crystal & symmetry & case & theory & remark & result & observed \\
\hline
Ba4As9P3 & P1, #1 & - & DFT (LDA) & - & computed band gap 1.0 eV & - \\
Y6In3PN2 & C2/m, #12 & in the Sc6In3PN2 lattice & PET-OMat-S (machine-learned potential) & - & lowest optical phonon at the zone centre (negative if imaginary) 71.60 cm⁻¹ & - \\
KAsF4 & C2, #5 & under biaxial strain of +0.75% in the (001) plane & DFT-PBEsol & - & lowest optical phonon at the zone centre (negative if imaginary) 72.99 cm⁻¹; mean electronic relative permittivity 2.211; long-wavelength refractive index (mean over directions) 1.487 & - \\
TaNb2N3 & P63mc & - & MACE-MPA-0 (machine-learned potential) & - & formation energy -0.8 eV/atom & - \\
Cu2ZnZrS2Te2 & Fmm2, #42 & pressure: 4 GPa & DFT-HSE06 & - & computed smallest direct gap 1.869 eV & - \\
CaZn2GaSi & I-4m2, #119 & in the CaZn2AlSi lattice & DFT-r2SCAN & - & density of states within about 0.2 eV of the Fermi level 0.179 states/eV per atom; Drude plasma energy (mean over directions) 5.560 eV; Drude plasma energy (in the basal plane) 6.671 eV; Drude plasma energy (along c) 1.927 eV; resistivity times mean free path, ρλ (mean over directions) 18.65 10⁻¹⁶ Ω m²; resistivity times mean free path, ρλ (in the basal plane) 13.10 10⁻¹⁶ Ω m² & - \\
ZrIr2Ga & I4/mmm & - & SCAN & - & density of states within about 0.4 eV of the Fermi level 0.242 states/eV per atom & - \\
Ti4NiPd & Cmmm, #65 & - & OFR2 & - & density of states within about 0.2 eV of the Fermi level 0.658 states/eV per atom & - \\
LaCu2Ga3 & P6/mmm, #191 & - & DFT-r2SCAN & - & lowest optical phonon at the zone centre (negative if imaginary) 88.01 cm⁻¹ & - \\
GaAl3N3Sb & Cm, #8 & - & TM & - & volume 16 Å³/atom & - \\
VGa & Cmcm, #63 & under biaxial strain of -1.5% in the (001) plane & DFT-r2SCAN & - & computed band gap 0.0 eV & unstrained VGa (phase not stated): band gap = 0 eV (a metal, no gap) \\
Mg2HgCd3S3Te3 & P31m, #157 & - & DFT (LDA) & - & shear modulus (Hill average) 14.89 GPa; Young's modulus (Hill average) 40.73 GPa; highest zone-centre vibration of the computed cell 359.3 cm⁻¹; energy of mixing from MgCdSTe and HgCdSTe in the P3m1 structure 0.140 meV/atom; Poisson's ratio (Hill average) 0.368; longitudinal speed of sound in a polycrystal 3.661 km/s & - \\
Sr2MgSe3 & P-3m1, #164 & - & DFT-r2SCAN & - & mean electron effective mass 0.41 m_e & - \\
MgNiCuZn & F-43m, #216 & - & DFT (LDA) & - & lowest optical phonon at the zone centre (negative if imaginary) 160.8 cm⁻¹ & - \\
MoPAs & Cmc21 & -1.5% biaxial strain in the (001) plane & DFT (LDA) & - & volume 15 Å³/atom & - \\
Mg2Al2O5 & Ima2, #46 & - & DFT-HSE06 & - & computed band gap 5.0 eV & - \\
Fr2NbSeI3Cl2 & Cm, #8 & - & DFT-PBEsol & doubtful & mean electronic relative permittivity 5.080; long-wavelength refractive index (mean over directions) 2.254 & - \\
Ir3Zn & P4/mmm, #123 & - & v2-sregTM & - & density of states within about 0.2 eV of the Fermi level 0.667 states/eV per atom; mean Fermi velocity 5.163 10⁵ m/s & - \\
Au2Al2SSe3 & C2, #5 & - & PET-OMAD-S+D3(BJ) (machine-learned potential) & - & volume 21 Å³/atom & - \\
ZrSn2Te6 & P-31m, #162 & - & BEEF-vdW & doubtful: it relaxed to a cell whose proportions differ from the given one's by over 8% & formation energy -0.3 eV/atom & - \\
Zr3Ti3Sn2P & P-62m, #189 & - & DFT-PBEsol & doubtful & resistivity from phonons at 300 K (in the basal plane) 106.6 μΩ cm; resistivity from phonons at 300 K (along c) 22.30 μΩ cm; electron-phonon coupling constant λ 0.152; electrons' mean free path at 300 K 8.555 nm & - \\
CoB2 & P63/mmc & on the lattice of RuB2 & HSEsol & - & density of states within about 0.2 eV of the Fermi level 0.350 states/eV per atom & - \\
MgSiO3 post-perovskite & Cmcm & -1% uniaxial strain along [010] & HSE06+BSE & - & refractive index at 589 nm with excitons 1.855 & unstrained MgSiO3 (phase not stated): refractive index = 1.65 (at 589 nm) \\
Fr2NaBiH2F4 & I4/mmm & - & DFT-r2SCAN & - & volume 20 Å³/atom & - \\